1L-HfSSe/1L-arsenene; r2SCAN+rVV10 with HSE06 band edges; conduction band step from the bottom layer to the top layer -1.158 eV
1L-HfSe2/1L-WTeS; r2SCAN+rVV10 with HSE06 band edges; conduction band step from the bottom layer to the top layer -0.365 eV
MoSeS on MoTeSe; r2SCAN+rVV10 with HSE06 band edges; conduction band step from the bottom layer to the top layer -0.150 eV
GeH on MgPSe3; r2SCAN+rVV10 with HSE06 band edges; conduction band step from the bottom layer to the top layer 0.394 eV
1L-ZrSe2/1L-WSeS; r2SCAN+rVV10 with HSE06 band edges; conduction band step from the bottom layer to the top layer -0.897 eV
1L-MoxW1−xTe2 (x = 0.75)/1L-MoSeS; r2SCAN+rVV10 with HSE06 band edges; conduction band step from the bottom layer to the top layer 0.588 eV
PtSe2 on SnSb2Te4; r2SCAN+rVV10 with HSE06 band edges; conduction band step from the bottom layer to the top layer 0.456 eV
1L-WSeS/1L-phosphorene; r2SCAN+rVV10 with HSE06 band edges; conduction band step from the bottom layer to the top layer -0.174 eV